At the ωB97M-V/SMD//B3LYP-D4 level, the reaction of HCl with Sn(OH)3–OSn(OH)3 (model compound for SnO2) that cleaves the Sn–O linkage in aqueous solution (3 further explicit waters, etchant at 1 mol/L, its parts already together, a path on which the metal first binds the new group) (remark: this method missed its lab check; includes the metal's uptake of water; the metal may hold too few waters; forms with a further bridge, which can be much lower, were left out) shows a Gibbs energy of the reactant complex relative to the separated reactants (25 °C) of -97.3 kJ/mol, a Gibbs energy of the first transition state relative to the separated reactants (Sn-Cl forms and H transfer, 25 °C) of -74.8 kJ/mol, a Gibbs energy of the intermediate relative to the separated reactants (with the bond whole and a new group other than water on the metal, 25 °C) of -135.9 kJ/mol, a Gibbs energy of the second transition state relative to the separated reactants (Sn-O breaks, 25 °C) of -89.4 kJ/mol and a Gibbs energy of the product complex relative to the separated reactants (25 °C) of -102.9 kJ/mol.

At the HSE06 (partly with r²SCAN force constants) + T-matrix and Boltzmann transport level, C_O in α-aluminum oxide (space group R-3c) (charge -2, no free-carrier scattering, 1e20 defects/cm³, 300 K, relaxation-time approximation) (remark: the same calculation in r2SCAN missed its lab check on dopants that give free carriers; the defect's scattering is probably a little low; the change in the bonds probably reaches beyond the atoms calculated) shows a phonon frequency (below which 50% of the heat is carried) of 4.4 THz and a phonon mean free path (below which 50% of the heat is carried) of 63 nm.

At the PBE0-D3(BJ) level, the gas-phase reaction BCl2(NEtMe) → BCl2(NHMe) + C2H4 shows a magnitude of the transition state's imaginary frequency of 2084 cm-1, a C-H distance in the transition state (breaking bond) of 1.341 Å, a N-C distance in the transition state (breaking bond) of 2.101 Å and a N-H distance in the transition state (forming bond) of 1.448 Å.

At the dielectric-dependent range-separated hybrid r²SCAN level, free-standing 2H-MoS2 monolayer with Sn at the Mo site shows a most stable charge with Fermi level in mid gap of 0.00 e, a highest stable charge of 1 e and a lowest stable charge of -2 e.